DFT results

According to HSE06, Ra1 S2 (0 1 0) (space group C2/c) (9.6 Å film) has an IP of 4.9 eV. According to r²SCAN, S1 Te1 W1 (space group F-43m) (remark: doubtful: the cell's symmetry or starting geometry may have kept it from a lower structure) has a near-Fermi-level density of states (DOS, window half-width ≈ 0.4 eV) of 0.641 states/eV per atom. According to vdW-DF, NiMoAlB2 (space group C2/m) has a near-Fermi-level density of states (DOS, window half-width ≈ 0.4 eV) of 0.368 states/eV per atom. According to WC, a neutral Ag vacancy in ScAg2In (space group Fm-3m) (64-atom cell, from the pure elements) (remark: doubtful: it includes the strain energy of another functional's geometry) has a formation energy of 0.9 eV. According to PBEsol, TiCuAl3 (space group P3m1) has a near-Fermi-level density of states (DOS, window half-width ≈ 0.4 eV) of 0.582 states/eV per atom. At the PET-MAD-S 1.6 (machine-learned potential) level, Al1 As2 B4 Sb3 (space group Imm2) shows a G_VRH of 67.75 GPa, a Hill-averaged Young's modulus of 164.1 GPa, a highest Γ-point phonon frequency of the simulation cell of 635.2 cm^-1, a VRH Poisson's ratio of 0.211, a Vickers hardness (empirical model) of 10.23 GPa and a longitudinal wave velocity of the polycrystalline aggregate of 5.851 km/s. At the PBEsol+D3(BJ) level, the (010) surface of BeZn3SeTe3 (space group Cm) (6.2 Å film) shows an IP of 5.5 eV. According to SevenNet-0 (machine-learned potential), Co1 Ni4 Pd1 (space group Cmmm) has a G_VRH of 65.95 GPa, a Hill-averaged Young's modulus of 180.9 GPa, a VRH Poisson's ratio of 0.371, a longitudinal wave velocity of the polycrystalline aggregate of 5.822 km/s, an aggregate shear-wave velocity VS of 2.635 km/s and a Debye temperature from elastic wave velocities of 390.1 K.